reaction Ru(acac)2(CO)2* → Ru(CH3C(O)CHC(CH2)O)(acac)(CO)2* + H* on Ru(10-15) precovered with 4.1 CH3 per nm², 1.69 nm² cell, acac: acetylacetonate / harmonic transition-state theory on optB88-vdW//rev-vdW-DF2 (remark: the same calculation in rev-vdW-DF2 missed its lab check on clean surfaces' barriers; any barrier to entering the layer is left out; may be too fast, as any rise to the separated fragments isn't counted) / common logarithm of the reaction probability per surface collision from the gas phase at 300 °C, layer blocking not included: 0.0
the reaction Mo((CH3)3CN)2(N(CH3)2)2* → Mo((CH3)3CN)(N(CH3)2)2* + (CH3)3CN* on Mo(321) precovered with 7.8 O per nm², 1.67 nm² cell / harmonic transition-state theory on rev-vdW-DF2 (remark: this method missed its lab check on clean surfaces' barriers; may be too fast, as any rise to the separated fragments isn't counted) / common logarithm of the reaction probability per surface collision from the gas phase at 300 °C, layer blocking not included: 0.0
reaction Ir(EtCp)(cod)* → Ir(cod)* + (EtCp)* on Ir(211) precovered with 7.7 NH per nm², 1.82 nm² cell, cod: 1,5-cyclooctadiene / harmonic transition-state theory on r²SCAN+rVV10//rev-vdW-DF2 (remark: the same calculation in rev-vdW-DF2 missed its lab check on clean surfaces' barriers; the saddle has no imaginary mode on a rigid slab; any barrier to entering the layer is left out; DFT didn't follow the whole path; may be too fast, as any rise to the separated fragments isn't counted) / common logarithm of the reaction probability per surface collision from the gas phase at 300 °C, layer blocking not included: -3.7
surface reaction HCOOH(ads) → HCOO(ads) + H(ads) on Cp-covered Rh(111) (1.3 Cp nm⁻²), slab area 1.57 × 10⁻¹⁴ cm² per cell / harmonic transition-state theory on RPBE//rev-vdW-DF2 (remark: any barrier to entering the layer is left out) / common logarithm of the reaction probability per surface collision from the gas phase at 300 °C, layer blocking not included: -6.0
reaction Co(acac)3* → Co(CH3C(O)CHC(CH2)O)(acac)2* + H* on Si-terminated CoSi2(111) precovered with 5.4 Cl per nm², 1.49 nm² cell, acac: acetylacetonate / harmonic transition-state theory on RPBE//rev-vdW-DF2 (remark: any barrier to entering the layer is left out; may be too fast, as any rise to the separated fragments isn't counted) / common logarithm of the reaction probability per surface collision from the gas phase at 300 °C, layer blocking not included: -35.1
the reaction SiH2I2* → SiHI2* + H* on Si-terminated NbSi2(10-12) precovered with 7.8 CH3O per nm², 1.53 nm² cell / harmonic transition-state theory on r²SCAN+rVV10//rev-vdW-DF2 (remark: the same calculation in rev-vdW-DF2 missed its lab check on clean surfaces' barriers; the barrier may be too high, as the path starts above the reactants' lowest state; the surface itself rearranges; the layer rearranges into a higher form than its reference, and a lower one may exist; the barrier may be too low, as DFT didn't follow the whole path) / common logarithm of the reaction probability per surface collision from the gas phase at 300 °C, layer blocking not included: -14.0
elementary step SiHCl3* → SiHCl2* + Cl* on the Si termination of Mo3Si(110) at 5.9 nm⁻² I precoverage, slab area 1.35 × 10⁻¹⁴ cm² per cell / harmonic transition-state theory on RPBE//rev-vdW-DF2 (remark: the layer rearranges into a higher form than its reference, and a lower one may exist; only an estimate, as no saddle converged) / common logarithm of the reaction probability per surface collision from the gas phase at 300 °C, layer blocking not included: -35.2
SiH3CH3* dissociation to SiH2CH3* and H* on the Ni/Si-terminated NiSi(111) surface at a preadsorbed PF3 coverage of 2.6 nm⁻², slab area 1.16 × 10⁻¹⁴ cm² per cell / harmonic transition-state theory on RPBE//rev-vdW-DF2 / common logarithm of the reaction probability per surface collision from the gas phase at 300 °C, layer blocking not included: -12.8
MoSi2(10-11) surface reaction SiHI3* → SiI3* + H* (hexagonal crystal structure, Si-terminated slab) / harmonic transition-state theory on RPBE//rev-vdW-DF2 (remark: the saddle is mainly another motion than the bond's breaking; further bonds break past the saddle) / log10 of the reactive sticking probability at 300 °C: -10.6
the reaction SiH2I2* → SiH2I* + I* on Co/Si-terminated CoSi(100) precovered with 3.2 Me-amd per nm², 1.56 nm² cell, Me-amd: N,N'-dimethylacetamidinate / harmonic transition-state theory on r²SCAN+rVV10//rev-vdW-DF2 (remark: the same calculation in rev-vdW-DF2 missed its lab check on clean surfaces' barriers; the layer has a lower arrangement that the search missed; the saddle has no imaginary mode on a rigid slab; any barrier to entering the layer is left out; the saddle is mainly another motion than the bond's breaking; the slab's lower magnetic state isn't used) / common logarithm of the reaction probability per surface collision from the gas phase at 300 °C, layer blocking not included: -2.8